Simulation summary

Within r²SCAN+rVV10, Na<sub>3</sub>NdHo<sub>2</sub>Se<sub>6</sub> (C2/m, no. 12) (remark: 4f levels left out) is found to have a calculated bandgap energy of 2.14 eV.
Within r²SCAN+U, LiV<sub>2</sub>(PO<sub>4</sub>)(P<sub>2</sub>O<sub>7</sub>) (C2, no. 5) is found to have a principal component of the electric field gradient at the lithium site of 0.133 ×10²¹ V/m², an asymmetry parameter η of the Li EFG tensor of 0.88, a Li NQCC (absolute value) of 0.129 MHz and a highest Li NQR frequency of 0.072 MHz.
Sc<sub>2</sub>Ga<sub>2</sub>Al (P4/mbm, no. 127) was studied in r²SCAN, where its Ga NQCC (absolute value) equals 27.6 MHz, its highest Ga NQR frequency equals 14.5 MHz, its principal component of the electric field gradient at the aluminum site equals 0.08 ×10²¹ V/m², its asymmetry parameter η of the Al EFG tensor equals 0.00, its Al NQCC (absolute value) equals 0.266 MHz and its highest Al NQR frequency equals 0.080 MHz.
MgInAlO4 (P4122) was studied in HSE06, where its calculated smallest direct gap equals 4.55 eV and its calculated E<sub>g</sub>^SOC equals 4.55 eV.
UMgRa2O6 (#225) was studied in HSE06, where its calculated smallest direct gap equals 3.87 eV, its calculated E<sub>g</sub>^SOC equals 3.51 eV and its calculated smallest same-k valence-to-conduction gap with SOC equals 3.51 eV.
Within r²SCAN+U+rVV10, SnVBr<sub>4</sub> (P2/m, no. 10) is found to have a formation energy from the elements of -0.97 eV atom⁻¹.
BaAu2GeS4 (C2221) was studied in r²SCAN, where its conduction-band effective mass along a equals 0.30 m0, its c-axis electron effective mass equals 0.31 m0 and its electron effective mass along b equals 0.57 m0.
Within r²SCAN, DyCr<sub>2</sub>Si<sub>2</sub> (I4/mmm, no. 139) (remark: 4f moments left out) is found to have a slope of ln(magnetic moment) vs. ln(volume) of 1.09 and a bulk modulus of 102 GPa.
Within r²SCAN, Cr<sub>2</sub>AsSe (P-6m2, no. 187) is found to have a bare plasma frequency ω<sub>pl</sub> of 2.59 eV, a v<sub>F</sub>,rms of 4.73 ×10⁵ m/s, a ρ<sub>0</sub> × λ of 36.2 ×10⁻¹⁶ Ω m², a lowest plasma frequency ω<sub>p</sub> of 2.36 eV, a ħω_p (max) of 3.00 eV and a figure of merit ρλ along the optimal transport axis of 28.7 ×10⁻¹⁶ Ω m².
SrAu<sub>4</sub>Sn (F-43m, no. 216) was studied in r²SCAN, where its principal component of the electric field gradient at the strontium site equals 0.00 ×10²¹ V/m² and its principal component of the electric field gradient at the tin site equals 0.00 ×10²¹ V/m².
Pu<sub>3</sub>ICl<sub>7</sub> (P3m1, no. 156) was studied in r²SCAN+rVV10, where its net magnetization equals 0.48 T and its Fermi-level spin polarization equals 100 %.
Within r²SCAN+rVV10 shifted to the HSE06 gap, C2H8CaN8O6 (C2/c) is found to have a photon energy hν at the 1 per micron onset of direct absorption of 4.67 eV, a calculated absorption threshold measured from the band-gap energy of 0.09 eV, a photon energy hν at the 10 per micron onset of direct absorption of 4.67 eV, a direct-transition absorption coefficient α(589 nm) of 0.00 per μm and a η<sub>max</sub> of an ideal 0.5 μm thick solar cell (direct transitions only) of 0.0 %.